First-principles data

We ran r²SCAN on BaZn₂Si₂O₇ in No. 63 (300 K) and found that its upper cut-off frequency enclosing 50% of the integrated spectral thermal conductivity κ(ω) for 100 nm grains is 57 cm⁻¹ and its upper cut-off frequency enclosing 90% of the integrated spectral thermal conductivity κ(ω) for 100 nm grains is 159 cm⁻¹.
When FeSiP₃O₁₁ in No. 167 (600 K) is calculated with r2SCAN+U, the cubic anharmonic force as a percentage of the harmonic force at classical thermal displacements is 19, the percent of heat-carrying phonon scattering due to four-phonon processes is 32 and the percentage of lattice thermal conductivity from wave-like tunnelling is 41.